According to r2SCAN meta-GGA, interstitial N next to a vacancy of Al in Al2Lu (space group Fd-3m) has a ΔV$_{rel}$, 192-site supercell of 5.7 Å³, a shortest defect–Al distance of 1.86 Å and a N defect to vacant-site-center distance of 2.96 Å. At the r2SCAN on r2SCAN+rVV10 geometries level, a surface Ti atom (bonded to 9 Ti, and to 3 C, O and Mo of the adsorbate; 0.1 Å above the adsorbate-free surface's top heavy atom) beside reacted Mo(CO)6 (split into C4MoO4 (on Ti), C (on Ti), O (on Ti) and CO (on Ti)) on bare Ti(0001) surface (θ = 0.84 nm⁻²) (remark: other products may be lower) shows a ground-state Bader charge of Ti of 1.29 e and a Ti Bader charge (core-hole state, incl. hole charge) of 0.85 e. According to optB86b-vdW on r2SCAN geometries, Cr migration by the vacancy mechanism in VN (space group P-6m2) (on V's site, paired with a vacancy of V) (remark: not checked against measurements) has a solute–vacancy binding enthalpy at 0 K (positive when the pair is bound) of 0.04 eV. According to optB86b-vdW on r2SCAN geometries, a Mn-for-Si substitution in orthorhombic IrSi (space group Pnma) (remark: not checked against measurements) has a solution energy of Mn relative to bulk Mn and bulk Si of 2.24 eV. According to DFT-LDA, Ba-doped polar orthorhombic Hf$_{0.5}$Zr$_{0.5}$O$_{2}$ (Pca2₁) with Ba on 6.25% of cation sites and charge-compensating vacancies on 3.12% of O sites (epitaxially strained to the (111) plane of the polar phase at +2% biaxial strain, in its own lowest-energy orientation, single Hf$_{15}$Zr$_{15}$Ba$_{2}$O$_{62}$ SQS) (remark: not checked against measurements; the best-oriented polar phase is strongly distorted) has a smallest pseudocubic lattice constant of 5.037 Å, an intermediate axis length of the pseudocubic unit cell of 5.108 Å and a length of the longest pseudocubic cell edge of 5.227 Å. At the r2SCAN with a full core hole level, an O atom (neighbours In at 2.12 Å (which has 6 O), In at 2.15 Å (3 O), In at 2.19 Å (6 O); 3.67 Å from the defect) at an O vacancy (charge 0; the missing O was bonded to 4 In; nearest metals In at 1.8 Å, In at 2.1 Å, In at 2.3 Å, In at 2.7 Å and Ga at 3.7 Å) in a-In-Ga-O (cation ratio In:Ga = 2:1) (broadening = 1 eV, energy calibrated to expt. ZnO peak) (remark: such values missed their lab check; a learned potential made the glass) shows an O K-edge onset energy (σ = 0.25 Mb) of 530.96 eV, an O K-edge XAS intensity-weighted average energy (IWAE, 528–548 eV) of 538.16 eV, an O K-edge NEXAFS peak position (1st of 3) of 532.6 eV, a photon energy of O K-edge absorption peak 2 of 3 of 537.6 eV and a position of the 3rd of 3 oxygen K-edge X-ray absorption peaks of 544.1 eV. According to GGA-PBEsol, polar orthorhombic (Pca2_1) Hf$_{0.5}$Zr$_{0.5}$O$_{2}$, Mg on 3.12% of cation sites, compensating O vacancies on 1.56% of O sites, uncompensated O vacancies on 1.56% of O sites (fully relaxed (zero stress), one Zr$_{16}$Hf$_{15}$MgO$_{62}$ SQS realization, single ferroelectric domain, Voigt axes 1 ∥ long lattice vector and 3 ∥ P counted from fluorite) (remark: not checked against measurements) has a stiffness coefficient C11 of 345 GPa, a stiffness coefficient C22 of 373 GPa, a stiffness coefficient C33 of 367 GPa, a stiffness coefficient C23 of 124 GPa, a stiffness coefficient C13 of 108 GPa and a stiffness coefficient C12 of 137 GPa. At the RPBE//rev-vdW-DF2 level, AlH(CH$_{3}$) surface species on a Ni$_{2}$Al$_{3}$(10$\bar{1}$1) slab with aluminum termination (remark: the same calculation in rev-vdW-DF2 missed its lab check) shows a formation energy with respect to solid Al and gas-phase CH$_{4}$ of -0.12 eV. According to r2SCAN+rVV10 on rescaled r2SCAN geometries, Ar trapped at a vacancy of Al in IrAl (space group Pm-3m) (remark: not checked against measurements; the real crystal is probably full of vacancies, unlike this ideal one; the small cell strains the interstitial, raising its energy) has a common logarithm of the vacancy content per matrix atom that puts half of the Ar in Ar–vacancy complexes at 100 °C of -102.6, a common logarithm of the vacancy content per matrix atom that puts half of the Ar in Ar–vacancy complexes at 400 °C of -56.7 and a common logarithm of the vacancy content per matrix atom that puts half of the Ar in Ar–vacancy complexes at 800 °C of -35.3. At the r2SCAN ΔSCF on r2SCAN+rVV10 geometries level, a surface N atom (bonded to 2 Si, and to C of the adsorbate; 0.2 Å below the adsorbate-free surface's top heavy atom) beside reacted octafluorocyclobutane (split into C4F5 (on N and Si) and 3 × F (on Si)) on clean β-Si$_{3}$N$_{4}$(0001) slab (θ = 0.67 nm⁻²) (remark: its lab check passed, but had no case like this; the surface is metastable, as it has a lower form; other products may be lower) shows a N 1s binding energy (referenced to the vacuum level of the adsorbate-free surface, calibrated to one measured line) of 404.12 eV, a ΔBE(N 1s) vs. the substrate peak of 1.49 eV, a N 1s XPS shift due to initial-state effects, measured from the substrate's own peak of 1.22 eV and a screening component of the substrate-referenced nitrogen 1s binding-energy shift of 0.27 eV. At the r2SCAN meta-GGA level, interstitial H in amorphous In-W-Zn oxide (In:W:Zn = 3:1:2) (remark: a learned potential made the glass; not checked against measurements) shows a standard deviation among sites of the lowest single-hop oxygen-to-oxygen proton hopping barrier, charge state +1 of 0.27 eV and a standard deviation over sites of the lowest single-hop barrier, charge -1, from H on metal to a hydroxyl of 0.27 eV. At the HSE06 on r2SCAN geometries level, an Sn atom inserted into amorphous ZrO$_{2}$ (most stable site in each amorphous cell, cell-averaged) (remark: not checked against measurements; a learned potential made the glass; this method may prefer other sites) shows a transition level ε(+4/+2) measured from the VBM of 3.01 eV. According to r2SCAN on r2SCAN+rVV10 geometries, a substrate-free ZrO$_{2}$ film with a thickness of 8 cation layers, cut parallel to the (011) plane of the polar Pca21 crystal (polar axis ∥ c, 1×2 cell (76 Å²), F⁻ added on the (+) face and O→F substitution on the (−) face, 1 each per cell) (remark: not checked against measurements; it may have no barrier to the lower form; only metastable) has a vacuum level offset ΔE$_{vac}$ (positive polar face minus negative polar face) of -0.10 eV. At the HSE06 hybrid DFT level, a Sc-for-Hf substitution adjacent to a F-for-O substitution in HfZrO$_{4}$ (space group Pc) (polar orthorhombic phase, Hf and Zr in alternate (001) planes, charge -1, spin 1/2, on the O site with 2 Hf and 1 Zr at a mean 2.11 Å, about C1 symmetry, nucleus: Zr with 6 O at 2.08 to 2.27 Å and 1 F at 2.34 Å, with the most spin) (remark: hardly checked against measurements for such a metal; the orbital term is left out, and may be large; the isotropic part lacks core polarization) shows an axial hyperfine parameter b of ⁹¹Zr (defined by A∥ = a + 2b) of -18.4 MHz. According to HSE06 hybrid DFT, Ir on C's site in Si2CN4 (space group Aea2) has a most positive stable charge state of 1 e. At the r2SCAN meta-GGA level, a vanadium-for-Mg substitution in MgO (net spin moment: 0 μB for charge +3, 1 μB for charge +2) (remark: such energies were too low in their lab check) shows a vertical transition energy for radiative electron capture, initial charge state +3 of 4.46 eV and a Franck-Condon photoionization energy for hole release from charge +3 of 1.23 eV. At the r2SCAN meta-GGA level, an O atom (bonded to 1 In, 1 Ga and 1 Zn; 3.65 Å from the defect) at interstitial H (charge +1; as a hydroxyl; nearest metals Ga at 2.4 Å, Ga at 2.6 Å, Ga at 2.8 Å, In at 3.1 Å and Zn at 3.1 Å) in amorphous In-Ga-Zn oxide (In:Ga:Zn = 2:1:1) (remark: such values missed their lab check; a learned potential made the glass) shows a ¹⁷O quadrupolar coupling constant C_Q of 5.38 MHz and a η (EFG) of 0.55. According to PBEsol on r2SCAN+rVV10 geometries, a zero-bias junction of FE Hf$_{0.5}$Zr$_{0.5}$O$_{2}$(001) (Pca2_1) with Ti-terminated TiN(111) on both sides (8 cation planes thick, ordered alloy, rock-salt TiN strained to fit the film, abrupt single-domain model, polarization counted from cubic fluorite, with 1 O removed for each outermost cation at its top interface, polarized toward the top interface) (remark: not checked against measurements; a band edge is near the Fermi level in r2SCAN+rVV10, so carriers may spill into the film; electrons in the film probably pin an interface's barrier; the reference film became distorted at an interface) has a top-interface CBO shift from the stoichiometric-interface value of -0.16 eV. At the LAK ΔSCF on r2SCAN geometries level, an O atom (neighbours Ga at 1.86 Å (which has 5 O), Ga at 1.90 Å (4 O), Zn at 2.03 Å (5 O); 2.73 Å from the defect) at interstitial H (charge -1; as H on metal; nearest metals Ga at 1.6 Å, Ga at 1.8 Å, Ga at 2.8 Å, In at 3.0 Å and Ga at 3.2 Å) in amorphous In-Ga-Zn-O (In:Ga:Zn = 1:2:1) (remark: not checked against measurements; a learned potential made the glass; usually not the lowest form at this charge; without the cell's charged background, about 0.2 eV higher per unit of positive charge) shows an O 1s BE shift vs. mean O BE of the defect-free film of -0.56 eV. According to binary-encounter-Bethe (BEB) theory on G0W0 levels//ωB97X-D3(BJ), gaseous SnH(OH)3 (name: hydridotrihydroxotin) (remark: not checked against measurements) has a total cross section for ionization by electron impact at 100 eV of 9.79 Å², a total cross section for ionization by electron impact at 200 eV of 8.13 Å², a total cross section for ionization by electron impact at 500 eV of 4.95 Å² and a total cross section for ionization by electron impact at 1000 eV of 3.04 Å². At the r2SCAN meta-GGA level, a Re-for-Al substitution in sapphire (Al$_{2}$O$_{3}$) (net spin moment: 2 μB for charge +2, 3 μB for charge +1) shows an offset ΔQ of the potential energy curve minima for charge states +2 and +1 of 0.98 amu^½ Å and a maximum displacement of any atom between the q = +2 and q = +1 geometries of 0.09 Å. At the binary-encounter-Bethe (BEB) theory on G0W0 levels//ωB97X-D3(BJ) level, gaseous Ru(cod)(CO) (name: carbonyl(1,5-cyclooctadiene)ruthenium) (remark: not checked against measurements) shows a total cross section for ionization by electron impact at 50 eV of 31.8 Å², a total cross section for ionization by electron impact at 70 eV of 33.3 Å², a total cross section for ionization by electron impact at 100 eV of 32.2 Å², a total cross section for ionization by electron impact at 200 eV of 25.5 Å², a total cross section for ionization by electron impact at 500 eV of 15.0 Å² and a total cross section for ionization by electron impact at 1000 eV of 9.08 Å². At the r2SCAN on PBEsol geometries level, antisite disorder in Ru2Al3 (space group I4/mmm) (long-range order parameter 0.75, where 1 is ordered and 0 random, begun with parallel moments) (remark: some moments ended antiparallel, which may not be the lowest order; this functional tends to overestimate metals' moments; relaxed without spin) shows a mean absolute local magnetic moment of 0.03 μB and a maximum absolute atomic magnetic moment of 1.59 μB. According to HSE06 on r2SCAN geometries, an O atom (bonded to 1 Ga and 3 Zn; 3.23 Å from the defect) at an O vacancy (charge +2; the missing O was bonded to 1 Ga and 3 Zn; nearest metals Zn at 2.3 Å, Zn at 2.8 Å, Zn at 3.3 Å, Zn at 3.3 Å and Zn at 3.6 Å) in a-Ga-Zn-O (cation ratio Ga:Zn = 1:2) (remark: such values missed their lab check; a learned potential made the glass; includes a lasting rearrangement of the glass) has a ¹⁷O quadrupolar coupling constant C_Q of 2.75 MHz.